DFT-r2SCAN run on monoclinic Cd2Mg3ZnO6 (cadmium magnesium zinc oxide) (Cm) (remark: doubtful: it includes the strain energy of another functional's geometry) finished: energy relative to the composition-weighted average of CdZn2O3 and CdMg2O3 in their P21 forms = -2.646 meV atom⁻¹